## α-cristobalite SiO2(101) surface with 4.9 single silanol groups per nm², band of the antisymmetric C-H stretch of CH3 bonded to Si (6 modes per cell) at the reacting site before the step O-SiMe3* + SiH2Cl2 → O-SiH2Cl* + SiMe3Cl (earlier: SiMe3(NMe2) binds at O-H and loses NMe2 as HNMe2), slab model with a cell area of 1.6 nm²
DFT (PBEsol) results
remark: such values missed their lab check in r2SCAN+rVV10
intensity-weighted average harmonic wavenumber: 3036 cm⁻¹

## the reaction SiH3CH3* → SiH2CH3* + H* on Co/Si-terminated CoSi(100) precovered with 13.7 Si per nm², 1.17 nm² cell
optB88-vdW//rev-vdW-DF2 results
remark: the same calculation in rev-vdW-DF2 missed its lab check on clean surfaces' barriers; it binds differently on the clean surface
difference in gas-referenced transition-state energy between the covered and clean surfaces (covered − clean): 1.18 eV

## β-Si3N4(0001) with 6.0 NH2 and 6.0 NH per nm², reaction N-WF3(NH2)2* + NH3 → N-WF2(NH2)3* + HF (co-reactant's ligand exchange; following N-H* + WF6 → N-WF5* + HF and then N-WF5* + NH3 → N-WF4(NH2)* + HF and then N-WF4(NH2)* + NH3 → N-WF3(NH2)2* + HF; the grafted W is bonded to one N of the surface; one surface proton has also moved), 1.50 nm² cell
HSE06-D3(BJ)//r2SCAN+rVV10 results
remark: not checked against measurements
energy of the separated products relative to the separated reactants: 1.15 eV
E_rxn at the preferred site among those considered (non-interacting reactants to non-interacting products): 0.94 eV
energy of reaction with all products still adsorbed, relative to the isolated reactants: -0.15 eV
desorption energy of the gaseous byproduct: 1.31 eV

## reaction Ru(dmbd)(CO)3* → Ru(CO)3* + dmbd* on Al-terminated RuAl(100) precovered with 1.2 dmbd per nm², 1.61 nm² cell, dmbd: 2,3-dimethylbutadiene
r2SCAN+rVV10//rev-vdW-DF2 results
remark: the same calculation in rev-vdW-DF2 missed its lab check on clean surfaces' barriers; it binds differently on the clean surface; the clean surface's value is doubtful
difference in gas-referenced transition-state energy between the covered and clean surfaces (covered − clean): 0.25 eV

## BH3* dissociating to BH2* + H* on Ru(10-15) at 2.4 Me-amd/nm², 1.69 nm² cell, Me-amd: N,N'-dimethylacetamidinate
RPBE//rev-vdW-DF2 results
remark: the clean surface's cell may differ in width; the top lies below the separated reactants or products
difference in gas-referenced transition-state energy between the covered and clean surfaces (covered − clean): 0.05 eV

## zinc-blende InSb [F-43m], Gd on In's site
HSE06 hybrid DFT results
remark: this method missed its lab check
only stable charge state: 0.00 e

## a-In–Ga–Zn–O with cation ratio In:Ga:Zn = 3:2:1, O atom (bonded to 3 In and 1 Zn; 3.00 Å from the defect) at interstitial H (charge +1; as a hydroxyl; nearest metals Zn at 2.4 Å, Ga at 2.5 Å, Zn at 2.5 Å, In at 2.9 Å and In at 3.1 Å)
r2SCAN meta-GGA results
remark: not checked against measurements; a learned potential made the glass; without the cell's charged background, about 0.2 eV higher per unit of positive charge; with the core hole its sign may differ
initial-state O 1s core-level binding energy shift relative to the O average in the defect-free film: -0.47 eV
ΔEB(O 1s, initial state) with respect to the same site in the defect-free cell: -0.01 eV

## WC [P-6m2], P trapped at a vacancy of C, P next to 6 W and 8 C, including the vacancy's formation, P taken from P2 gas, removed C referred to the pure element
RPBE on rescaled r2SCAN geometries results
remark: not checked against measurements
E_sol (no ZPE): 0.49 eV
solution energy with zero-point vibrational energy (ZPVE) evaluated at the r2SCAN level: 0.56 eV

## Si-Si oxidation in SiH2F-SiH3 (Si cluster model) by aqueous H2O2 + NH3, microsolvated by 3 additional waters, 1 M etchant with its components preassociated, oxidation via a stepwise route
B3LYP-D4/C-PCM results
remark: this method missed its lab check
ΔG(lower → upper point) at T = 25 °C using the barrier-determining pair from ωB97M-V: 24.2 kJ mol⁻¹

## Cu3Al [Pmmn], free-standing 0.6 nm diameter [010] nanowire, with the a axis shorter than b, 12 atoms per repeat, as Al3Cu9, 300 K, current along the wire
PBEsol on rescaled r2SCAN geometries results
remark: not checked against measurements; partly reconstructed from the ideal cut
Sharvin conductance: 4.56 G₀
ballistic Landauer conductance per cross-sectional area G/A: 1.26 ×10¹⁵ S/m²
bulk-normalized ballistic conductance per area: 1.32
ratio of electrical conductivity to that of the bulk for a common constant relaxation time: 0.968

## hydroxylated hexagonal La2O3(0001), with 10.0 OH per nm², reaction O-H* + WF6 → O-WF5* + HF (first ligand exchange), 1.20 nm² cell
r2SCAN+rVV10 results
remark: a more strongly bound state lies off this path; other bonds change too
zero-point vibrational energy (ZPVE) correction to the barrier height, measured from the adsorbed state: -0.01 eV
ZPE shift of the initial-state adsorption energy (before reaction): 0.03 eV

## BAs [F-43m], in compression along [111], other stresses relaxed
DFT (PBEsol) results
true stress in compression at 24% strain: 80.7 GPa
true stress in compression at 26% strain: 55.3 GPa

## W on Zn's site near the interface of amorphous Al2O3 on amorphous InGaZn4O7, 0.0 Å into the amorphous Al2O3 from interface 1
HSE06 hybrid DFT results
remark: one site in one model; one charge is only metastable; this method missed its lab check
+3/+2 CTL referenced to the VBM of amorphous InGaZn4O7: 2.52 eV
+2/+1 CTL referenced to the VBM of amorphous InGaZn4O7: 3.06 eV
+1/0 CTL referenced to the VBM of amorphous InGaZn4O7: 3.44 eV

## the first transition state in the aqueous cleavage of the Si-N bond of Si(NH2)3-NH2 (a cluster model of silicon nitride) by OH⁻, 4 further explicit waters, etchant at 1 mol/L, associative path; at this point: Si-O forms
ωB97M-V/SMD//B3LYP-D4 results
Si-N Wiberg bond order (bond to the leaving group): 0.80
IAO charge on the central Si atom: 1.71 e
q_IAO(leaving N): -1.04 e
Wiberg bond order (WBO) of the forming silicon–oxygen bond: 0.15

## an O vacancy with added 2 F near the interface of SiO2 on 4H-SiC(11-20), 0.6 Å into the amorphous SiO2 from interface 1
HSE06 hybrid DFT results
remark: one site in one model; its rebonding leaves an atom further out short of a bond
total spin magnetic moment (q = +1): 1 μ_B
maximum Hirshfeld spin moment on a single atom (C), charge state +1: 0.60 μ_B

## amorphous In-Zn-O with In:Zn = 1:3, Zn atom (with a share of the trapped electrons; neighbours O at 1.98, 2.01 and 2.08 Å; nearest metal In at 2.68 Å; 1.86 Å from the defect) at an O vacancy holding one H (charge -1; as H on metal; the missing O was bonded to 1 In and 3 Zn; nearest metals Zn at 1.9 Å, Zn at 2.0 Å, Zn at 2.1 Å, In at 2.2 Å and Zn at 3.1 Å)
HSE06 ΔSCF on r2SCAN geometries results
remark: not checked against measurements; a learned potential made the glass; it may ionize in a larger cell; metals trap two of the electrons, and in HSE06 such forms are almost never as stable as charge +1; without the cell's charged background, about 0.2 eV higher per unit of positive charge
Zn 2p XPS binding energy shift vs. the mean over Zn atoms in the defect-free film: -0.30 eV

## nitrogen dangling bond with three Ga neighbours plus an added Cl atom, near the interface of Si3N4 grown on the polar faces of Al0.25Ga0.75N, N-face Al0.25Ga0.75N(000-1)/Si3N4, interface no. 2, 1.0 Å on the Al0.25Ga0.75N side
TASK results
remark: one site in one model; shallow levels aren't counted; a lower structure may be missing; the passivant also bonds to other atoms; the passivant doesn't stay bonded at the defect; the defect moves or rebonds away from this site
equilibrium charge state with EF = E_VBM of Al0.25Ga0.75N: 2 e
stable charge state at the CBM of Al0.25Ga0.75N: -2 e

## Si(100)-(2×1), with one OH and one H on each dimer, and every OH on the same side of the row, band of the skeletal bend at Mo bonded to four O (mixed with the motion of the slab's own bonds; one mode per cell) at the reacting site after the step O-H* + O-MoO2Cl* → (O)2MoO2* + HCl (earlier: MoO2Cl2 binds at O-H and loses Cl as HCl), 1.2 nm² cell
r2SCAN+rVV10 results
remark: the product may have lower forms; less sure, as it couples to atoms that were held
contribution of the assigned motion to the band: 73 %

## GaP (space group F-43m) doped with Si to 1.5×10²¹ cm⁻³ (6.25% substitution of Ga), neutral dopants on a regular lattice, r2SCAN cell of the dopant-free crystal, SOC off
r2SCAN meta-GGA results
remark: not checked against measurements; the sampled k-points may miss some valleys
electron Fermi energy (EF − Ec) with the donors replaced by host atoms and their electrons compensated by jellium: 0.313 eV

## dissociation step *CHCHCCH(O)CH2CHCC → *CHCHCCHO + *CH2CHCC on the (100) facet of Rh
rev-vdW-DF2 results
remark: this method missed its lab check
Ea from the adsorbed reactant: 0.64 eV

## 4H-silicon carbide [P63mc, no. 186], Si-site Zn (ZnSi), 4H phase, 1×10²⁰ cm⁻³ defects on Si h sites, charge state -1, 1 unpaired spin each, without free-carrier scattering, orientationally averaged
r2SCAN + T-matrix and Boltzmann transport results
remark: this method missed its lab check on dopants that give free carriers; the defect's scattering is probably a little low; leaves out scattering by the defect's spin or reorientation; rough, as its electronic state depends on the k-points
relative decrease in lattice thermal conductivity κL at 300 K: 58 %
1/κ_defective − 1/κ_pristine at 300 K: 3.2 m K/kW

## the aqueous equilibrium [Sb(OH)3] + H4SiO4 ⇌ [Sb(H3SiO4)(OH)2] + H2O, ligand, in any protonation state: silicate
ωB97M-V/SMD//B3LYP-D4 with 12 explicit outer waters results
remark: not checked against measurements, and ωB97M-V/SMD's mean absolute error on binding constants is 2.5 log units
log K at 25 °C: 1.7
ΔG°_rxn(25 °C): -9.5 kJ mol⁻¹

## V_O near the interface of orthorhombic HfO2 with its (100) face on amorphous SiO2, 5.9 Å into the amorphous SiO2 from interface 2, at a site bonded to 2 Si, Fermi level at the VBM of orthorhombic HfO2, against O2 molecules
HSE06 hybrid DFT results
remark: one site in one model; not checked against measurements
ΔHf (q = +2): 1.96 eV
ΔHf (q = +1): 4.31 eV
ΔHf (q = 0): 5.02 eV

## conversion of 5 gaseous Ti(CH3CH(CH3)O)4 and 9 gaseous SiH2Cl2 into solid Ti5Si3, 6 gaseous SiHCl3, 20 gaseous CH3C(CH3)O and 16 gaseous H2
ωB97M-V with measured sublimation enthalpies and rev-vdW-DF2's formation energy of the solid results
remark: this method missed its lab check
ΔH_rxn(298 K): 23.11 eV